DFT results

HSE06 gives Cu2SiTe3 (Cmc21) a Δn at 248 nm (HSE06 bands) of 0.060 and a 248 nm refractive index calculated with the HSE06 hybrid functional of 2.57. r²SCAN, with independent particles predicts that AgPd2Mn (I4/mmm) has a thin-film extinction coefficient (k) at λ = 193 nm of 1.45, a 193 nm refractive index (RI) of the film of 1.02 and a thickness giving an optical density (OD) of 3 at a wavelength of 193 nm of 78 nm.